Relaxed structures from a DFT study of interstitial F in Zn2SnO4 (P4122)

They can include metastable forms and reference structures, such as a clean host or a free molecule. Learned potentials proposed many of the starting structures, and made any amorphous part.

A periodic cell (FO64Sn16Zn32, charge -1), relaxed in r2SCAN with forces of up to 0.20 eV/Å left:
113
Lattice="6.133 6.133 -8.6148 6.133 -6.133 -8.6148 -6.133 6.133 -8.6148" pbc="T T T"
Zn 4.755 6.152 -23.676
O 6.076 4.579 -23.632
O 4.58 3.216 -21.618
O 4.581 6.064 -21.58
Sn 3.079 4.692 -21.523
Zn 6.141 4.753 -21.536
O 7.709 3.202 -21.449
Zn 4.565 7.698 -20.482
Sn 7.571 3.051 -19.377
O 2.936 4.564 -19.448
O 6.203 4.56 -19.431
O 9.04 1.546 -19.297
O 2.921 1.553 -19.334
O 6.185 1.554 -19.346
O 2.935 7.742 -19.317
Zn 4.583 4.563 -18.294
Sn 3.095 1.382 -17.262
O 1.707 2.826 -17.317
O 7.67 2.901 -17.312
O 1.627 6.271 -17.288
Sn 3.096 7.606 -17.25
O 1.589 9.088 -17.328
O 4.593 0.029 -17.182
O 10.694 0.029 -17.163
Zn 6.133 1.383 -17.231
Sn 9.17 1.386 -17.204
O 4.593 2.9 -17.154
O 4.577 6.197 -17.181
Zn 7.679 4.563 -16.172
Zn 1.55 10.707 -16.156
Zn 1.552 4.598 -16.119
O 3.223 1.545 -15.169
O 3.212 7.712 -15.168
Zn 4.742 0.003 -15.071
O -0.051 1.583 -15.147
O 6.077 1.554 -15.119
O 9.341 1.553 -15.132
Sn 4.692 3.049 -15.087
Sn -1.42 3.096 -15.117
Zn -1.359 6.125 -15.096
Zn 4.752 6.13 -15.083
O -0.058 7.709 -15.13
Sn -1.431 9.213 -15.073
O 3.204 -1.583 -14.994
O 6.068 -1.571 -15.02
O 9.332 -1.574 -14.985
O 3.203 4.548 -14.999
O 6.059 4.559 -15.034
O -0.055 4.581 -14.821
Zn 1.567 1.558 -14.017
Zn 7.709 1.567 -13.997
Zn 1.563 7.688 -14.006
O 4.523 -2.953 -13.017
Zn 6.168 -1.354 -12.991
O 4.549 -0.05 -12.989
O -1.627 3.185 -13.023
O 4.554 3.2 -13.014
O -1.606 6.089 -12.975
O 4.559 6.072 -12.978
Sn 3.07 -1.44 -12.919
O 1.572 -0.061 -12.872
O 7.738 -0.042 -12.876
Sn 3.061 4.692 -12.929
Zn -0.035 4.777 -12.863
Zn 6.123 4.75 -12.929
O 1.581 6.082 -12.863
O 7.76 -2.947 -12.826
O 1.607 3.182 -12.834
O 7.683 3.215 -12.845
Zn -1.581 7.699 -11.854
Zn 4.568 1.553 -11.842
Zn 4.565 7.691 -11.833
O 6.183 -1.55 -11.037
O -3.2 4.56 -10.865
O 2.927 4.55 -10.855
O 2.929 -1.584 -10.849
Zn 1.379 -0.003 -10.766
Zn 7.487 -0.009 -10.753
Sn 1.436 3.058 -10.783
Sn 7.563 3.08 -10.775
O 0.061 4.562 -10.831
O 6.188 4.577 -10.833
Zn 1.386 6.136 -10.779
O 6.18 -4.55 -10.701
Sn 7.545 -3.034 -10.73
O 0.055 1.566 -10.723
O 2.919 1.58 -10.68
O 6.189 1.575 -10.717
Zn 4.579 -1.536 -9.728
Zn -1.564 4.562 -9.711
Zn 4.581 4.574 -9.693
O 1.554 0.066 -8.668
O 1.554 2.938 -8.706
O -4.563 6.16 -8.687
O 1.54 6.162 -8.668
Zn 6.134 -4.75 -8.615
F 6.139 -1.704 -8.627
O 4.505 0.136 -8.56
Zn 6.133 1.348 -8.616
Zn -0.001 1.366 -8.616
Sn 3.038 1.471 -8.598
O 4.426 -3.301 -8.53
O -1.554 2.939 -8.528
O 4.544 2.955 -8.521
Zn 1.562 4.562 -7.523
O -0.056 1.566 -6.51
O 3.196 1.608 -6.531
Sn -1.438 3.057 -6.453
O 3.192 -1.568 -6.402
Zn 1.565 1.566 -5.366
Sn 3.052 -1.443 -4.327
O 1.549 -0.07 -4.269
Zn 1.373 0.02 -2.174

A periodic cell (FO64Sn16Zn32, charge +1), relaxed in r2SCAN with forces of up to 0.29 eV/Å left:
113
Lattice="6.133 6.133 -8.6148 6.133 -6.133 -8.6148 -6.133 6.133 -8.6148" pbc="T T T"
Zn 4.709 6.151 -23.69
O 6.024 4.582 -23.623
O 4.494 3.209 -21.615
O 4.5 6.075 -21.586
O 7.68 3.196 -21.463
Zn 6.085 4.774 -21.54
Zn 4.526 7.683 -20.452
O 6.159 4.545 -19.473
O 2.816 4.564 -19.534
Sn 7.541 3.054 -19.393
O 2.891 1.603 -19.297
O 6.151 1.566 -19.337
O 9.022 1.571 -19.294
O 2.813 7.688 -19.276
Zn 4.506 4.296 -18.525
O 3.859 5.881 -17.511
O 1.521 0.061 -17.284
O 7.662 0.074 -17.287
O 1.55 2.935 -17.316
O 7.667 2.936 -17.321
O 1.495 9.056 -17.298
O 4.518 0.042 -17.175
O 10.656 0.08 -17.169
Sn 3.028 1.423 -17.227
Zn 6.089 1.369 -17.233
Sn 9.156 1.455 -17.222
Sn 2.997 7.674 -17.223
O 4.525 2.891 -17.147
F 1.401 6.197 -17.137
O 5.138 5.977 -16.828
Zn 7.64 4.578 -16.147
Zn 1.502 10.746 -16.122
Zn 1.557 4.391 -16.011
O 3.162 1.594 -15.159
O 9.3 1.586 -15.156
O -0.081 7.718 -15.154
O 3.185 7.682 -15.191
Zn 4.708 0.016 -15.071
O -0.091 1.579 -15.128
O 6.025 1.56 -15.141
Sn -1.478 3.07 -15.066
Sn 4.685 3.081 -15.072
Zn -1.397 6.138 -15.083
Sn -1.472 9.207 -15.058
O 3.156 -1.591 -14.992
O 6.019 -1.546 -15.04
O -0.09 4.567 -15.012
O 3.197 4.56 -14.966
O 6.126 4.493 -14.889
Zn 4.861 6.174 -14.883
Zn 1.522 1.55 -13.986
Zn 7.641 1.593 -14.036
Zn 1.516 7.683 -13.991
O 4.506 -2.926 -12.991
Sn 9.132 -1.435 -12.971
O 4.521 -0.066 -12.973
O -1.615 3.198 -12.992
O 4.511 3.193 -12.987
O -1.594 6.07 -12.974
Sn 3.015 -1.43 -12.911
Zn 6.075 -1.393 -12.939
O 7.637 -0.052 -12.947
Sn 3.033 4.684 -12.901
Zn 6.109 4.723 -12.871
Zn -0.035 4.758 -12.91
O 1.54 6.066 -12.874
O 4.534 6.067 -12.916
O 7.639 -2.917 -12.848
O 1.52 -0.056 -12.85
O 1.535 3.202 -12.837
O 7.696 3.19 -12.817
Zn -1.598 7.681 -11.855
Zn 4.508 1.549 -11.85
Zn 4.529 7.704 -11.817
Zn 7.44 0.044 -10.938
Sn 7.503 -3.054 -10.775
O 2.888 -1.579 -10.844
O 6.158 -1.521 -10.801
Sn 1.391 3.055 -10.775
Sn 7.517 3.09 -10.775
O -3.236 4.544 -10.834
O 0.027 4.561 -10.818
O 2.879 4.554 -10.841
O 6.149 4.578 -10.798
Zn 1.343 6.129 -10.764
O 6.149 -4.555 -10.702
Zn 1.32 -0.013 -10.722
O -0.001 1.56 -10.682
O 2.886 1.582 -10.678
O 6.152 1.569 -10.7
Zn 4.528 -1.538 -9.672
Zn -1.579 4.584 -9.698
Zn 4.511 4.611 -9.685
O 1.599 0.058 -8.656
Zn 5.992 1.521 -8.653
O 1.547 2.941 -8.697
Zn 6.087 -4.748 -8.609
O 4.566 0.094 -8.564
Sn 3.042 1.447 -8.61
Zn 0.066 1.477 -8.555
O 4.52 -3.191 -8.524
O -1.599 2.895 -8.528
O 4.5 2.967 -8.523
Zn 1.508 4.598 -7.547
O 3.192 1.58 -6.538
O 3.182 -1.567 -6.373
O -0.041 1.639 -6.44
Sn -1.462 3.079 -6.434
O 3.163 4.558 -6.403
Zn 1.582 1.56 -5.34
Sn 3.041 -1.437 -4.306
O 1.547 -0.061 -4.221
Zn 1.345 0.019 -2.151

A periodic cell (FO64Sn16Zn32, charge +3), relaxed in r2SCAN with forces of up to 0.38 eV/Å left:
113
Lattice="6.133 6.133 -8.6148 6.133 -6.133 -8.6148 -6.133 6.133 -8.6148" pbc="T T T"
Zn 4.697 6.148 -23.685
O 6.019 4.585 -23.614
O 4.496 3.208 -21.603
O 4.506 6.072 -21.578
O 7.68 3.193 -21.467
Zn 6.087 4.764 -21.54
Zn 4.547 7.676 -20.446
O 2.816 4.568 -19.519
O 6.167 4.554 -19.467
Sn 7.548 3.057 -19.396
O 2.889 1.601 -19.3
O 6.141 1.575 -19.327
O 9.016 1.568 -19.292
O 2.824 7.671 -19.261
Zn 4.5 4.194 -18.601
O 4.052 5.918 -17.563
O 1.508 0.053 -17.292
O 7.651 0.082 -17.288
O 1.548 2.926 -17.31
O 7.661 2.941 -17.319
O 1.485 9.067 -17.299
O 4.521 0.037 -17.167
O 10.655 0.077 -17.165
Sn 3.018 1.403 -17.23
Zn 6.085 1.378 -17.235
Sn 9.156 1.459 -17.22
O 4.518 2.886 -17.151
Sn 2.988 7.711 -17.223
F 1.501 6.183 -17.13
O 5.204 6.003 -16.833
Zn 7.651 4.576 -16.155
Zn 1.489 10.756 -16.114
Zn 1.529 4.365 -15.992
O 3.152 1.594 -15.16
O 9.295 1.574 -15.154
O 3.211 7.644 -15.203
O -0.082 7.712 -15.167
Zn 4.712 0.018 -15.07
O -0.101 1.575 -15.131
O 6.024 1.585 -15.144
Sn -1.492 3.062 -15.061
Sn 4.654 3.072 -15.077
Zn -1.411 6.136 -15.08
Sn -1.473 9.209 -15.053
O 9.298 -1.572 -15.014
O 6.024 -1.545 -15.035
O -0.105 4.567 -14.999
O 3.208 4.603 -14.99
O 6.057 4.57 -14.932
Zn 4.789 6.199 -14.855
Zn 1.504 1.535 -13.992
Zn 7.645 1.574 -14.034
Zn 1.502 7.679 -13.992
O 4.507 -2.928 -12.991
Sn 9.13 -1.438 -12.97
O 4.522 -0.06 -12.985
O -1.622 3.189 -12.985
O 4.522 3.211 -12.998
O -1.6 6.062 -12.983
Sn 3.014 -1.428 -12.914
Zn 6.073 -1.394 -12.93
O 7.635 -0.058 -12.938
Sn 3.026 4.692 -12.901
Zn 6.102 4.69 -12.866
Zn -0.04 4.752 -12.91
O 1.537 6.067 -12.874
O 4.543 6.073 -12.914
O 7.638 -2.923 -12.846
O 1.517 -0.056 -12.84
O 1.541 3.202 -12.848
O 7.664 3.195 -12.829
Zn 4.516 1.548 -11.852
Zn -1.599 7.668 -11.861
Zn 4.527 7.717 -11.801
Zn 7.433 0.041 -10.933
Sn 7.496 -3.058 -10.772
O 2.889 -1.572 -10.845
O 6.157 -1.522 -10.803
Sn 1.4 3.06 -10.785
Sn 7.511 3.084 -10.776
O -3.244 4.532 -10.836
O 0.028 4.563 -10.832
O 2.88 4.556 -10.841
O 6.136 4.577 -10.821
Zn 1.341 6.139 -10.766
O 6.144 -4.561 -10.693
Zn 1.34 -0.007 -10.733
O 2.889 1.585 -10.675
O 6.15 1.564 -10.688
O 0.005 1.563 -10.633
Zn 4.529 -1.551 -9.678
Zn -1.576 4.591 -9.709
Zn 4.512 4.612 -9.68
O 1.58 0.082 -8.655
O 1.546 2.951 -8.687
Zn 6.082 -4.743 -8.607
O 4.566 0.079 -8.552
Sn 3.065 1.453 -8.611
Zn 6.003 1.509 -8.643
O 4.519 -3.193 -8.521
Zn 0.12 1.553 -8.53
O -1.574 2.883 -8.524
O 4.504 2.967 -8.522
Zn 1.515 4.626 -7.53
O 3.186 1.575 -6.538
O 3.164 -1.575 -6.371
O -0.062 1.618 -6.449
Sn -1.466 3.094 -6.428
O -2.98 4.536 -6.381
Zn 1.573 1.55 -5.336
Sn 3.035 -1.446 -4.306
O 1.521 -0.084 -4.234
Zn 1.342 0.018 -2.153

A periodic cell (FO64Sn16Zn32, atomic moments summing to 0.9 μB), relaxed in r2SCAN with forces of up to 0.12 eV/Å left:
113
Lattice="6.133 6.133 -8.6148 6.133 -6.133 -8.6148 -6.133 6.133 -8.6148" pbc="T T T"
Zn 4.754 6.142 -23.682
O 6.075 4.574 -23.625
O 4.567 3.207 -21.617
O 4.576 6.071 -21.581
Sn 3.082 4.694 -21.522
Zn 6.141 4.757 -21.534
O 7.719 3.202 -21.448
Sn 7.562 3.05 -19.38
O 2.929 4.562 -19.446
O 6.202 4.563 -19.437
O 2.936 1.545 -19.333
O 9.041 1.546 -19.303
O 6.189 1.55 -19.344
O 2.946 7.743 -19.32
Zn 4.589 4.568 -18.291
Sn 3.1 1.381 -17.255
O 1.698 2.834 -17.311
O 7.676 2.904 -17.315
O 1.636 6.274 -17.282
O 1.586 9.09 -17.325
O 4.593 0.026 -17.175
O 10.692 0.03 -17.168
Zn 6.132 1.381 -17.231
Sn 9.164 1.383 -17.211
O 4.588 2.904 -17.15
O 4.575 6.203 -17.181
Sn 3.099 7.618 -17.249
Zn 7.673 4.568 -16.174
Zn 1.585 4.593 -16.149
Zn 1.552 10.705 -16.149
O 3.223 1.546 -15.162
O 3.213 7.722 -15.164
Zn 4.744 0.003 -15.066
O 9.327 1.546 -15.132
O -0.057 1.583 -15.147
O 6.075 1.552 -15.119
Sn -1.449 3.069 -15.118
Sn 4.7 3.05 -15.084
Zn -1.39 6.138 -15.106
Zn 4.754 6.136 -15.085
O -0.064 7.701 -15.132
Sn -1.434 9.207 -15.075
O 3.212 -1.576 -14.989
O 6.08 -1.566 -14.991
O 9.331 -1.573 -14.979
O 3.2 4.548 -15.005
O 6.06 4.563 -15.028
O -0.05 4.574 -14.871
Zn 1.564 1.557 -14.015
Zn 7.69 1.55 -13.99
Zn 1.56 7.691 -14.009
O 4.552 -2.934 -13.004
Zn 6.164 -1.392 -12.965
O 4.577 -0.071 -12.966
O -1.594 3.203 -13.03
O 4.545 3.2 -13.015
O -1.584 6.068 -12.992
O 4.554 6.076 -12.982
Sn 3.069 -1.438 -12.921
O 1.578 -0.056 -12.868
O 7.714 -0.065 -12.859
Zn -0.03 4.743 -12.887
Sn 3.063 4.695 -12.931
Zn 6.122 4.754 -12.93
O 1.557 6.063 -12.883
O 7.725 -2.931 -12.819
O 1.581 3.199 -12.844
O 7.696 3.207 -12.846
Zn -1.553 1.569 -11.863
Zn -1.559 7.681 -11.859
Zn 4.574 1.556 -11.839
Zn 4.569 7.689 -11.834
O 6.178 -1.558 -10.986
O -3.199 4.559 -10.87
O 0.052 4.566 -10.858
O 2.92 4.556 -10.862
O 2.928 -1.584 -10.847
Zn 1.376 0.003 -10.765
Sn 1.435 3.064 -10.781
Sn 7.565 3.074 -10.773
O 6.188 4.573 -10.839
Zn 1.387 6.135 -10.783
O 6.187 -4.55 -10.7
Sn 7.579 -3.064 -10.73
Zn 7.52 0.006 -10.742
O 0.058 1.573 -10.722
O 2.919 1.588 -10.685
O 6.195 1.568 -10.715
Zn 4.537 -1.541 -9.701
Zn -1.563 4.567 -9.713
Zn 4.577 4.572 -9.7
O 1.555 0.07 -8.669
O 1.549 2.948 -8.707
O -4.562 6.162 -8.682
O 1.538 6.159 -8.673
Zn 6.132 -4.767 -8.615
F 6.136 -1.658 -8.631
O 4.495 0.139 -8.566
Zn -0.001 1.37 -8.616
Zn 6.132 1.359 -8.615
Sn 3.032 1.485 -8.601
O 4.433 -3.296 -8.537
O -1.55 2.948 -8.526
O 4.545 2.956 -8.523
Zn 1.562 4.567 -7.521
O -0.06 1.573 -6.511
O 3.185 1.61 -6.529
Sn -1.437 3.065 -6.453
O 3.199 -1.572 -6.404
Zn 1.552 1.567 -5.372
Sn 3.049 -1.44 -4.329
O 1.553 -0.063 -4.268
Zn 1.375 0.008 -2.168

A periodic cell (FO64Sn16Zn32, charge +2, atomic moments summing to 0.9 μB), relaxed in r2SCAN with forces of up to 0.22 eV/Å left:
113
Lattice="6.133 6.133 -8.6148 6.133 -6.133 -8.6148 -6.133 6.133 -8.6148" pbc="T T T"
Zn 4.705 6.149 -23.686
O 6.022 4.58 -23.616
O 4.492 3.206 -21.608
O 4.5 6.072 -21.574
O 7.686 3.189 -21.467
Zn 6.084 4.769 -21.541
Zn 4.548 7.681 -20.449
O 6.163 4.546 -19.47
O 2.816 4.566 -19.522
Sn 7.548 3.052 -19.396
O 2.891 1.604 -19.297
O 6.143 1.575 -19.334
O 9.017 1.569 -19.291
O 2.825 7.679 -19.258
Zn 4.498 4.172 -18.609
O 4.027 5.913 -17.573
O 1.512 0.057 -17.288
O 7.655 0.083 -17.288
O 1.547 2.931 -17.316
O 7.663 2.943 -17.32
O 1.483 9.07 -17.298
O 4.514 0.039 -17.168
O 10.65 0.077 -17.165
Sn 3.016 1.412 -17.227
Zn 6.085 1.371 -17.233
Sn 9.155 1.457 -17.219
Sn 2.984 7.723 -17.222
O 4.511 2.891 -17.146
F 1.499 6.187 -17.144
O 5.196 5.957 -16.874
Zn 7.653 4.575 -16.154
Zn 1.491 10.758 -16.117
Zn 1.529 4.351 -15.986
O 3.151 1.598 -15.16
O 9.292 1.58 -15.152
O 3.217 7.643 -15.208
O -0.076 7.711 -15.162
Zn 4.715 0.018 -15.07
O -0.098 1.578 -15.126
O 6.024 1.581 -15.14
Sn -1.493 3.064 -15.062
Sn 4.662 3.074 -15.071
Zn -1.408 6.137 -15.077
Sn -1.472 9.205 -15.055
O 9.298 -1.575 -15.013
O 6.029 -1.543 -15.036
O -0.105 4.563 -15.002
O 3.204 4.595 -14.989
O 6.058 4.563 -14.948
Zn 4.809 6.194 -14.85
Zn 1.509 1.539 -13.987
Zn 7.642 1.582 -14.031
Zn 1.509 7.674 -13.987
O 4.507 -2.927 -12.989
Sn 9.127 -1.437 -12.97
O 4.518 -0.062 -12.981
O -1.624 3.192 -12.987
O 4.517 3.205 -12.996
O -1.603 6.063 -12.98
Sn 3.013 -1.429 -12.911
Zn 6.075 -1.383 -12.93
O 7.638 -0.052 -12.934
Sn 3.032 4.686 -12.9
Zn 6.1 4.721 -12.871
Zn -0.043 4.754 -12.907
O 1.538 6.062 -12.873
O 4.53 6.073 -12.901
O 7.635 -2.92 -12.847
O 1.516 -0.057 -12.844
O 1.541 3.199 -12.841
O 7.667 3.199 -12.827
Zn 4.513 1.55 -11.853
Zn -1.601 7.668 -11.863
Zn 4.525 7.713 -11.8
Zn 7.435 0.041 -10.927
Sn 7.497 -3.058 -10.775
O 2.886 -1.573 -10.843
O 6.16 -1.521 -10.798
Sn 1.401 3.058 -10.777
Sn 7.502 3.09 -10.78
O -3.241 4.532 -10.834
O 0.03 4.558 -10.823
O 2.881 4.554 -10.843
O 6.142 4.578 -10.803
Zn 1.338 6.135 -10.763
O 6.146 -4.558 -10.699
Zn 1.334 -0.008 -10.731
O 2.89 1.581 -10.677
O 6.151 1.564 -10.689
O 0.003 1.561 -10.639
Zn 4.529 -1.549 -9.675
Zn -1.575 4.594 -9.708
Zn 4.513 4.612 -9.68
O 1.566 2.959 -8.692
Zn 6.078 -4.751 -8.607
O 1.573 0.084 -8.647
O 4.565 0.083 -8.56
Sn 3.061 1.451 -8.613
Zn 5.999 1.502 -8.643
O 4.516 -3.191 -8.519
Zn 0.12 1.557 -8.528
O -1.576 2.885 -8.522
O 4.509 2.965 -8.52
Zn 1.521 4.622 -7.54
O -0.061 1.617 -6.455
O 3.187 1.578 -6.54
O 3.166 -1.572 -6.371
Sn -1.457 3.095 -6.424
O -2.981 4.53 -6.379
Zn 1.578 1.556 -5.339
Sn 3.032 -1.442 -4.304
O 1.532 -0.07 -4.229
Zn 1.336 0.018 -2.152

A periodic cell (FO64Sn16Zn32, charge +1), relaxed in r2SCAN with forces of up to 0.15 eV/Å left:
113
Lattice="6.133 6.133 -8.6148 6.133 -6.133 -8.6148 -6.133 6.133 -8.6148" pbc="T T T"
Zn 4.74 6.114 -23.705
O 4.545 3.204 -21.627
Zn 6.115 4.755 -21.551
O 4.546 6.067 -21.612
O 7.696 3.218 -21.455
Zn 4.533 7.673 -20.48
O 2.924 4.549 -19.482
O 6.178 4.579 -19.45
Sn 7.588 3.112 -19.372
O 2.926 1.572 -19.291
O 6.231 1.609 -19.307
O 9.074 1.604 -19.313
O 2.902 7.71 -19.307
Zn 4.567 4.585 -18.313
O 1.557 0.057 -17.281
O 7.702 0.081 -17.3
O 1.555 2.932 -17.325
O 7.726 2.96 -17.311
O 1.546 6.193 -17.298
O 1.548 9.049 -17.318
O 10.686 0.067 -17.182
Zn 6.13 1.373 -17.231
Sn 9.19 1.447 -17.241
Sn 3.036 1.458 -17.212
O 4.539 2.937 -17.157
O 4.555 6.201 -17.192
Sn 3.045 7.561 -17.233
O 4.533 0.093 -17.147
Zn 1.595 4.575 -16.202
Zn 1.529 10.699 -16.156
O 3.183 1.607 -15.15
O 9.316 1.574 -15.175
O 3.196 7.703 -15.163
Zn 4.752 0.009 -15.075
O -0.077 1.572 -15.138
O 6.067 1.573 -15.144
Sn -1.473 3.045 -15.107
Sn 4.699 3.073 -15.095
O -0.099 4.584 -15.111
Zn 4.766 6.142 -15.099
O -0.101 7.647 -15.124
Sn -1.458 9.174 -15.082
O 3.202 4.566 -14.993
O 6.074 4.574 -15.034
O -0.083 10.676 -15.031
Zn 7.677 1.548 -14.008
Zn 1.54 1.556 -14.018
Zn 1.552 7.727 -14.021
Zn 0.182 4.735 -13.208
F -1.867 6.376 -13.156
O -1.613 3.18 -13.056
O 4.542 -2.918 -13.012
O 4.553 -0.063 -13.004
O 4.554 3.206 -13.019
O 4.61 6.093 -12.986
O 7.709 -2.946 -12.851
Sn 3.048 -1.425 -12.948
Zn 6.12 -1.387 -12.938
Sn 9.181 -1.442 -12.943
O 7.684 -0.069 -12.885
O 1.547 -0.049 -12.888
O 1.55 3.255 -12.851
Sn -3.066 4.632 -12.882
Sn 3.127 4.724 -12.921
Zn 6.16 4.757 -12.946
O 1.624 6.1 -12.886
O 7.692 3.184 -12.839
Zn 4.567 1.541 -11.88
Zn -1.536 7.839 -11.703
O -0.718 5.23 -11.569
O 2.925 -1.545 -10.874
O 2.894 4.578 -10.866
Sn 7.563 -3.072 -10.786
O 6.189 -1.577 -10.846
Zn 1.345 0.012 -10.795
Zn 7.501 -0.011 -10.788
O 0.036 1.598 -10.755
Sn 7.506 3.042 -10.773
Sn 1.445 3.051 -10.8
O -3.281 4.536 -10.83
O 6.152 4.556 -10.836
Zn 1.438 6.206 -10.811
O 6.194 -4.573 -10.717
O 6.163 1.538 -10.731
O 2.914 1.589 -10.732
O 0.055 4.593 -10.456
Zn 4.573 -1.573 -9.735
Zn 4.559 4.583 -9.685
Zn -1.78 4.584 -9.533
O 1.548 0.081 -8.7
O 4.533 0.075 -8.658
Sn 3.042 1.462 -8.663
O 1.558 2.95 -8.741
Zn 6.119 -4.759 -8.624
Zn -0.019 1.396 -8.636
Zn 6.117 1.38 -8.632
O 4.544 -3.198 -8.545
O -1.61 2.911 -8.519
O 4.546 2.928 -8.548
Zn 1.54 4.592 -7.558
Zn 1.555 -1.528 -7.55
Zn 4.68 -0.03 -6.656
O 3.174 1.573 -6.603
O -0.055 1.568 -6.529
Sn -1.441 3.057 -6.454
O 3.223 -1.538 -6.352
O -2.945 4.549 -6.398
O 3.19 4.54 -6.395
O -0.074 4.566 -6.425
Zn 1.564 1.53 -5.387
O 1.601 -0.092 -4.246
Zn -1.545 1.579 -3.24
Zn 1.343 -0.015 -2.151

A periodic cell (FO64Sn16Zn32, atomic moments summing to 0.9 μB), relaxed in r2SCAN with forces of up to 0.26 eV/Å left:
113
Lattice="6.133 6.133 -8.6148 6.133 -6.133 -8.6148 -6.133 6.133 -8.6148" pbc="T T T"
Zn 4.773 6.129 -23.705
O 4.559 3.212 -21.641
O 4.57 6.076 -21.6
O 7.723 3.215 -21.47
Sn 3.077 4.699 -21.53
Zn 6.138 4.765 -21.548
O 2.946 4.549 -19.468
O 6.202 4.551 -19.452
Sn 7.579 3.057 -19.401
O 6.213 1.544 -19.338
O 2.946 1.588 -19.311
O 9.072 1.564 -19.316
O 2.94 7.739 -19.316
Zn 4.588 4.567 -18.303
O 1.579 6.209 -17.36
O 1.581 0.079 -17.293
O 1.594 2.938 -17.317
O 7.72 2.919 -17.332
O 1.588 9.087 -17.329
O 4.581 0.06 -17.202
O 10.7 0.057 -17.196
Zn 0.01 1.382 -17.238
Sn 3.089 1.449 -17.237
Zn 6.133 1.394 -17.238
Sn 9.213 1.438 -17.245
O 4.606 2.906 -17.16
O 4.574 6.205 -17.199
Sn 3.077 7.591 -17.247
Zn 1.562 4.598 -16.172
O 3.238 1.546 -15.167
O 9.33 1.55 -15.176
O -0.114 7.758 -15.175
O 3.267 7.82 -15.204
Zn 4.749 -0.007 -15.094
O 6.117 1.529 -15.138
O -0.062 1.553 -15.14
Sn -1.471 3.034 -15.085
Sn 4.772 3.029 -15.066
O 3.329 4.436 -15.057
O -0.141 4.503 -15.067
Zn -1.346 6.132 -15.111
Zn 4.777 6.124 -15.125
Sn -1.469 9.226 -15.108
O 3.223 -1.551 -15.008
O 9.33 -1.557 -14.997
O 6.103 -1.546 -15.033
O 6.118 4.563 -15.023
O -0.058 10.704 -15.034
F 1.685 6.007 -14.72
Zn 1.544 7.832 -14.082
Zn 7.714 1.548 -13.982
Zn 1.572 1.557 -14.034
O 4.577 -2.909 -13.025
O 4.584 -0.046 -12.979
O -1.598 3.203 -13.01
O 4.574 3.219 -12.998
Zn -0.034 4.736 -12.963
Sn 3.043 4.713 -13.021
O -1.568 6.077 -13.009
O 4.526 6.095 -13.032
Sn 3.089 -1.42 -12.939
Zn 6.14 -1.368 -12.922
O 1.58 -0.058 -12.889
O 7.713 -0.06 -12.854
O 1.564 3.239 -12.892
Zn 6.116 4.776 -12.925
O 7.718 -2.92 -12.844
O 7.716 3.202 -12.848
O 1.515 6.1 -12.591
Zn -1.555 1.561 -11.852
Zn 4.591 1.581 -11.857
Zn -1.541 7.688 -11.871
O 2.938 -1.589 -10.871
O -3.204 4.579 -10.875
O 2.93 4.562 -10.9
Sn 7.578 -3.06 -10.775
O 6.201 -1.564 -10.825
Zn 1.384 -0.01 -10.79
Zn 7.518 0.016 -10.782
O 0.079 1.561 -10.753
Sn 1.451 3.055 -10.811
Sn 7.572 3.085 -10.782
O 0.069 4.555 -10.827
O 6.199 4.591 -10.84
O 6.199 -4.558 -10.727
O 2.934 1.575 -10.717
O 6.201 1.588 -10.724
Zn 1.397 6.089 -10.666
Zn 4.583 -1.563 -9.699
Zn -1.561 4.578 -9.714
Zn 4.574 4.58 -9.728
O 1.571 0.062 -8.703
O 1.587 2.933 -8.738
O 1.574 6.18 -8.692
O 4.548 -3.219 -8.551
O 4.57 0.067 -8.589
Zn 0.011 1.392 -8.646
Sn 3.069 1.436 -8.642
Zn 6.14 1.396 -8.63
O -1.541 2.942 -8.573
O 4.532 2.949 -8.565
Zn 1.569 -1.544 -7.562
Zn 1.571 4.546 -7.554
Zn -4.567 4.596 -7.547
O 3.185 1.59 -6.574
O -0.036 1.574 -6.544
Sn -1.391 3.094 -6.492
O 3.183 -1.591 -6.392
Zn 1.562 1.565 -5.399
Sn 3.051 -1.422 -4.335
O 1.558 -0.046 -4.262
Zn -1.541 1.571 -3.263
Zn 1.398 0.016 -2.162
